r2SCAN with a full core hole run on amorphous indium zinc oxide with an atomic In:Zn ratio of 1:1, O atom (of those within 4 Å) whose 1s level changes most at an O vacancy (charge +2) (remark: such values missed their lab check; a learned potential made the glass; some sites aren't minima in HSE06; some sites include a lasting rearrangement of the glass) finished: mean O K-edge XAS centroid shift for the 8 sites bonded to 3 In and 1 Zn, relative to the same atom in the defect-free structure = -0.13 eV, mean O K-edge XAS centroid shift for the 6 sites bonded to 1 In and 3 Zn, relative to the same atom in the defect-free structure = 0.01 eV
r2SCAN with a full core hole run on a-In–Ga–Zn–O with cation ratio In:Ga:Zn = 2:1:2, O atom (of those within 4 Å) whose 1s level changes most at an O vacancy (charge 0) (remark: such values missed their lab check; a learned potential made the glass; some sites may ionize in a larger cell; some sites include a lasting rearrangement of the glass) finished: shift in the centre of gravity of the O K-edge absorption with respect to the same atom in the absence of the defect, mean across 27 sites = -0.01 eV, shift in the center of gravity of the O K-edge absorption spectrum relative to the same atom in the defect-free structure, lowest value among 27 sites = -0.40 eV, O K-edge XANES centroid shift vs. the same atom without the defect (max of 27 sites) = 0.42 eV, site-to-site variation in the centroid shift of the oxygen K-edge absorption spectrum (1σ, 27 sites) = 0.18 eV, per-atom defect-induced shift of the O K-edge centroid, averaged over the 5 O sites coordinated by 2 In, 1 Ga and 1 Zn = -0.13 eV